{"compound": "MgCu₂Al₃", "space_group": "P4/mmm", "method": "PBEsol", "remark": "without LO-TO splitting", "highest phonon wavenumber at q = 0 (without LO–TO splitting) [cm^-1]": 282}